DFT results

Calculations on Mo2Re2SSe7 [#156] with rev-vdW-DF2 yield an average volume per atom of 19.8 Å^3/atom. With PBE, we obtain for Pd5BiSn [#160] an average volume per atom of 18.6 Å^3/atom.